Computed values

Q: What does r²SCAN+rVV10 give for an isolated argon atom on freestanding graphene with a one-ring, six-atom nanopore whose 6 rim carbons are replaced by nitrogen (remark: r2SCAN+rVV10 missed its lab check on the few such cases measured)?
A: The permeation TS energy (gas-phase reference) is 0.66 eV, the physical adsorption energy (negative = energetically favorable) is -0.152 eV and the translocation barrier measured from the physisorption minimum is 0.81 eV.

Q: What does DD-PBE0 on r²SCAN geometries give for an extra Na atom in amorphous Na2Si2O5 (charge +1, mean over cells) (remark: not checked against measurements; a learned potential made the glass)?
A: The migration barrier over 10 Å from the lowest-energy site is 0.90 eV.

Q: What does r²SCAN+rVV10 give for one NO molecule in amorphous Si<sub>36</sub>N<sub>22</sub>C<sub>28</sub>H<sub>54</sub> (SiCN:H, [H] = 39 at.%) (at the minimum-energy site of one simulation cell, centre 2.76 Å from the closest atom of the guest-free glass, closest contact N···H = 2.49 Å) (remark: not checked against measurements; the glass is a bond-switching model; the search can miss sites where the gas takes an electron or reacts)?
A: The solution energy E<sub>sol</sub> (gas-phase reference, negative = bound) is -0.41 eV and the zero-point energy correction to the solution energy is 0.03 eV.

Q: What does HSE06 + Boltzmann transport with a constant mean free path give for Ru<sub>2</sub>Si (Pnma) (crystal structure from r2SCAN, cell edges b, a, c in order of increasing length) (remark: the same calculation in r2SCAN missed its lab check; a component's sign depends on the scattering that is assumed)?
A: The ordinary low-field Hall coefficient R<sub>H</sub> for B ∥ a at 295 K (negative for electrons) is 0.845 ×10⁻¹⁰ m³/C, the low-field ordinary Hall constant at 295 K for a field applied along the b direction (positive if hole-like) is 1.17 ×10⁻¹⁰ m³/C, the ordinary Hall coefficient R<sub>0</sub> in the low-field limit (T = 295 K, H ∥ c, negative for electrons) is 0.070 ×10⁻¹⁰ m³/C and the low-field ordinary Hall constant at 295 K, averaged over field directions (positive if hole-like) is 0.694 ×10⁻¹⁰ m³/C.

Task: estimate the HSE06 on r²SCAN geometries result for an O atom (bonded to 1 In, 1 Ga and 2 Zn; 2.65 Å from the defect) at an O vacancy (charge 0; the missing O was bonded to 1 In, 1 Ga and 2 Zn; nearest metals In at 1.7 Å, Ga at 1.7 Å, Zn at 2.4 Å, Zn at 2.8 Å and In at 3.6 Å) in am-InGaZnO<sub>4</sub> (remark: such values missed their lab check; a learned potential made the glass; the sign means little, as η is near 1).
Answer: C_Q(¹⁷O) 3.05 MHz

Q: What does LAK + Boltzmann transport with a constant mean free path give for Rh5Ge3 (Pbam) (r2SCAN structure, axes c < a < b) (remark: the same calculation in r2SCAN missed its lab check; a component's sign depends on the scattering that is assumed)?
A: The ordinary low-field Hall coefficient R<sub>H</sub> for B ∥ a at 295 K (negative for electrons) is 0.529 ×10⁻¹⁰ m³/C, the low-field ordinary Hall constant at 295 K for a field applied along the b direction (positive if hole-like) is 2.27 ×10⁻¹⁰ m³/C, the ordinary Hall coefficient R<sub>0</sub> in the low-field limit (T = 295 K, H ∥ c, negative for electrons) is -0.188 ×10⁻¹⁰ m³/C and the low-field ordinary Hall constant at 295 K, averaged over field directions (positive if hole-like) is 0.871 ×10⁻¹⁰ m³/C.

Q: What does HSE06 at r²SCAN's lattice give for the boron–sulfur complex (B<sub>Si</sub>–S<sub>Si</sub>) in Si (charge 0, C3v symmetry, local vibrational mode: the only one, 2-fold degenerate)?
A: The harmonic wavenumber for a supercell of 64 lattice sites with single-k-point sampling is 722 cm-1.

Q: What does PBE0-D3(BJ)//ωB97X-D3(BJ) give for the gas-phase dissociative ionization e⁻ + mmp → CH3OCH2C(CH3)2 + O⁺ + 2 e⁻ (parent molecule: 1-methoxy-2-methyl-2-propoxyl radical) (remark: not checked against measurements)?
A: The minimum energy thermochemically required for the reaction at 0 K is 17.75 eV.